Calculated properties

r²SCAN run on tetragonal Cu2MgSnTe4 (space group I-42m) finished: r2SCAN-BTE κl ∥ a at 300 K = 6.43 W m⁻¹ K⁻¹, κL along b at 300 K (r2SCAN, phonon BTE) = 6.43 W m⁻¹ K⁻¹, κL along c at 300 K (r2SCAN-BTE) = 5.32 W m⁻¹ K⁻¹, κ-weighted median phonon MFP (r2SCAN, BTE, 300 K) = 118.0 nm, average LTC at 300 K excluding isotope scattering, from r2SCAN Boltzmann transport calculations = 6.16 W m⁻¹ K⁻¹, 4-phonon to total scattering rate ratio for heat-carrying modes (phonon BTE, r2SCAN, 300 K) = 17.8 %
HSE run on trigonal ordered Mg0.2Zn0.8Te (space group P3m1) finished: atomic volume = 30.0 Å3/atom
revTPSS run on ScNi2Al (space group Fm-3m) finished: calculated band gap = 0.00 eV
r²SCAN run on rocksaline MgMoN2 (10-14) finished: surface formation energy = 2.86 J/m²
GGA-PBEsol run on orthorhombic Y2AlGe3 (103) (space group Pnma) finished: surface formation energy = 1.07 J/m²
r²SCAN run on orthorhombic Ti3SiN (130) (space group Cmcm) finished: surface formation energy = 1.88 J/m²
r²SCAN run on monoclinic InGaTe3 (space group Cc) finished: r2SCAN-BTE κl ∥ a at 300 K = 2.02 W m⁻¹ K⁻¹, κL along b at 300 K (r2SCAN, phonon BTE) = 1.49 W m⁻¹ K⁻¹, κL along c at 300 K (r2SCAN-BTE) = 2.03 W m⁻¹ K⁻¹, κ-weighted median phonon MFP (r2SCAN, BTE, 300 K) = 61.7 nm, average LTC at 300 K excluding isotope scattering, from r2SCAN Boltzmann transport calculations = 1.91 W m⁻¹ K⁻¹, 4-phonon to total scattering rate ratio for heat-carrying modes (phonon BTE, r2SCAN, 300 K) = 17.5 %
r²SCAN run on Ni3InGa2 (space group P6/mmm) finished: signed spin polarisation of the current (majority +, minority −) = 0.00 %, lowest plasma frequency ωp along any direction = 3.24 eV, largest principal value of the plasma frequency tensor = 8.21 eV, resistivity × mean free path (ρλ) = 11.6 10⁻¹⁶ Ω m², resistivity times electron mean free path along the axis where the product is smallest = 5.8 10⁻¹⁶ Ω m², ρ0λ along the worst transport axis = 23.7 10⁻¹⁶ Ω m²
G0W0 from r²SCAN run on zircon-type ScVO4 (space group I4_1/amd) finished: calculated lowest direct energy gap at the G0W0 level including spin–orbit interaction = 4.68 eV, calculated Eg,dir − Eg (G0W0+SOC) = 0.00 eV
r²SCAN run on tetragonal SrNi2As2 (space group I4/mmm) finished: incompressibility = 66 GPa
r²SCAN run on cubic MgRu4Si3 (211) (space group Im-3m) finished: vacuum work function = 4.38 eV
AMSET (on r²SCAN's bands) run on MgCdSn2P4 (space group I-4) finished: μe in the photodiode = 1378.0 cm2/V·s, μp in the photodiode = 114.0 cm2/V·s
r²SCAN run on orthorhombic Zn2SiO5 (space group Imm2) finished: E_form = -1.87 eV per atom
MPB, on r²SCAN with the gap of HSE06 run on rhombohedral Y4Ti3SnO14 (space group R-3m) finished: lower wavelength bound of a waveguide's anomalous-dispersion regime = 629 nm
r²SCAN+rVV10 run on rhombohedral MgCdTeSe (space group R3m) finished: electron Fröhlich coupling constant α = 0.50, large electron polaron binding energy = 14.4 meV, mp* (large electron polaron) = 0.174 m_0, Fröhlich αh = 1.01, binding energy of the large hole polaron = 29.9 meV, phonon-renormalized hole mass (Fröhlich polaron) = 0.807 m_0
r²SCAN+rVV10 run on tetragonal Cd4TeSe2S (space group I-42m) finished: atomic volume = 28.9 Å3/atom
TASK run on monoclinic RbPO3 (space group P2_1/c) finished: calculated offset of the lowest direct gap above the band gap from the TASK meta-GGA = 0.00 eV
r²SCAN run on Zr3TcPd2 (space group P4/mmm) (remark: the magnetic order is undecided) finished: magnetic moment per atom = 0.00 μB/atom
r²SCAN run on trigonal Sr3MgNb2O9 (space group P-3m1) finished: magnetic moment per atom = 0.00 μB/atom
r²SCAN run on cubic PtSnS (space group P2_13) finished: high-frequency dielectric constant ε∞ (r2SCAN) = 17.99
r²SCAN run on cubic CaPo (space group Fm-3m) finished: E_form = -1.64 eV per atom
r²SCAN run on trigonal RbSbTeO6 (space group P312) finished: E_form = -1.49 eV per atom
perturbation theory (r²SCAN) run on tetragonal Si2BP (space group I-42d) finished: electronic relative permittivity εel provided to AMSET = 10.3
r²SCAN, from the Fermi surface run on orthorhombic MgAuZn (space group Cmcm) finished: average plasma frequency = 7.01 eV